Simulation summary

DFT-r2SCAN predicts that ZnS (zinc sulfide) (space group #156) has a per cent change in a-axis length for a unit-cell volume change of 1 per cent of 0.34 and a % change in c per 1% change in cell volume of 0.32. DFT-r2SCAN predicts that Al₅LaNi₂ (space group #71) has a per cent change in a-axis length for a unit-cell volume change of 1 per cent of 0.34, a relative change in lattice constant b (%) for a volume expansion of 1% of 0.23 and a % change in c per 1% change in cell volume of 0.43. DFT-r2SCAN gives orthorhombic CoMnSi (space group #62) a per cent change in a-axis length for a unit-cell volume change of 1 per cent of 0.51, a relative change in lattice constant b (%) for a volume expansion of 1% of 0.36 and a % change in c per 1% change in cell volume of 0.13. DFT-r2SCAN gives Ca₃Ga₂N₄ (space group #15) a per cent change in a-axis length for a unit-cell volume change of 1 per cent of 0.29, a relative change in lattice constant b (%) for a volume expansion of 1% of 0.31 and a % change in c per 1% change in cell volume of 0.41. r2SCAN+rVV10 predicts that anti-K2NiF4-type Bi₂Ca₄O has a per cent change in a-axis length for a unit-cell volume change of 1 per cent of 0.31 and a % change in c per 1% change in cell volume of 0.37. r2SCAN+rVV10 gives InBi (indium bismuthide) (space group #129) a per cent change in a-axis length for a unit-cell volume change of 1 per cent of 0.09 and a % change in c per 1% change in cell volume of 0.81. DFT-r2SCAN gives SSe₂Y₂ (space group #63) a per cent change in a-axis length for a unit-cell volume change of 1 per cent of 0.32, a relative change in lattice constant b (%) for a volume expansion of 1% of 0.34 and a % change in c per 1% change in cell volume of 0.34. DFT-r2SCAN predicts that Ba₃Bi₂O₉Te (space group #165) has a per cent change in a-axis length for a unit-cell volume change of 1 per cent of 0.24 and a % change in c per 1% change in cell volume of 0.51. DFT-r2SCAN predicts that CsZnPO₄ (cesium zinc phosphate) (space group #33) has a per cent change in a-axis length for a unit-cell volume change of 1 per cent of 0.41, a relative change in lattice constant b (%) for a volume expansion of 1% of 0.37 and a % change in c per 1% change in cell volume of 0.22. DFT-r2SCAN gives Cu₂Sb₂Sr (space group #129) a per cent change in a-axis length for a unit-cell volume change of 1 per cent of 0.34 and a % change in c per 1% change in cell volume of 0.32. DFT-r2SCAN predicts that Tb2Pd2Pb (space group P4/mbm) has a per cent change in a-axis length for a unit-cell volume change of 1 per cent of 0.30 and a % change in c per 1% change in cell volume of 0.39. DFT-r2SCAN predicts that ClMoO₄Yb (space group #2) has a per cent change in a-axis length for a unit-cell volume change of 1 per cent of 0.46, a relative change in lattice constant b (%) for a volume expansion of 1% of 0.00 and a % change in c per 1% change in cell volume of 0.47.